DFT results

We ran r²SCAN+rVV10 on the uranium manganese nitride UMn2N [P4/nmm] and found that its E_form is -0.7 eV atom⁻¹. We ran r2SCAN on the lanthanum bismuth cobalt oxide LaBiCo2O6 [P4mm] and found that its largest atom-resolved magnetic moment is 2.63 μ_B, its magnetic polarization J is 0.00 T and its lowest energy among non-FM spin configurations, referenced to FM is -264 meV per magnetic atom. We ran r2SCAN on the calcium manganese nitride CaMn2N2 [P4_2/nmc] and found that its largest atom-resolved magnetic moment is 3.26 μ_B, its magnetic polarization J is 0.00 T and its lowest energy among non-FM spin configurations, referenced to FM is -643 meV per magnetic atom. We ran r2SCAN on the Gd-Ir-Tl compound Gd2IrTl2 [Pn-3m] and found that its magnetic moment is 0.0 μB/atom. We ran r²SCAN+U on the yttrium manganese titanium oxide Y2MnTiO6 [P2_1/c] and found that its theoretical density is 5.33 g/cc and its energy relative to competing phases is 6 meV/atom. When the copper bromide CuBr [P-3m1] is calculated with r²SCAN+rVV10, the calculated band-gap energy is 1.4 eV. In experiments on CuBr (γ, F-43m), the band gap is 3.08 eV (0 K, direct). When Ag3CuF6 [P-3m1] is calculated with r2SCAN, the theoretical density is 5.42 g/cc, the energy relative to competing phases is 89 meV/atom and the cohesive energy (E_coh) is 3.13 eV atom⁻¹. When CaFe2O4-type Gd2BaO4 is calculated with r2SCAN, the magnetic moment is 0.0 μB/atom.